Within HSE, Ba6 In2 O1 (space group No. 14) is found to have a near-Fermi-level density of states (DOS, window half-width ≈ 0.4 eV) of 0.843 states/eV per atom.
Within GGA-PBEsol, Mo1 Pt7 (space group No. 139) is found to have a near-Fermi-level density of states (DOS, window half-width ≈ 0.4 eV) of 1.117 states/eV per atom.
Within vdW-DF-cx, Hf incorporated on the Ti sublattice (Hf_Ti) (site 1 of 2) in Ag3 Ti4 (space group No. 139) (on 1 of 20 sublattice sites) is found to have a near-Fermi-level density of states (DOS, window half-width ≈ 0.4 eV) of 0.668 states/eV per atom.
Mg1 Ta1 Ti1 (space group No. 129) was studied in r²SCAN, where its near-Fermi-level density of states (DOS, window half-width ≈ 0.4 eV) equals 0.905 states/eV per atom.
1T-VS₂ was studied in TM, where its near-Fermi-level density of states (DOS, window half-width ≈ 0.4 eV) equals 0.571 states/eV per atom, its spin polarisation near the Fermi level equals 30.61 % and its largest atomic spin magnetic moment equals 0.821 Bohr magnetons.
Within GGA-PBEsol, a neutral Sn-on-Ir antisite (Sn_Ir) in Ir4 Sn4 Sr3 (space group No. 121) (33-atom host supercell) is found to have a near-Fermi-level density of states (DOS, window half-width ≈ 0.4 eV) of 0.350 states/eV per atom.
S2 Se6 Ta1 W3 (space group No. 25) was studied in optB88-vdW, where its near-Fermi-level density of states (DOS, window half-width ≈ 0.4 eV) equals 0.323 states/eV per atom.
In incorporated on the Ge sublattice (In_Ge) in Fe5 Ge3 (space group No. 193) (on 1 of 12 sublattice sites) was studied in GGA-PBEsol, where its near-Fermi-level density of states (DOS, window half-width ≈ 0.4 eV) equals 0.765 states/eV per atom, its spin polarisation near the Fermi level equals -45.50 % and its largest atomic spin magnetic moment equals 2.669 Bohr magnetons.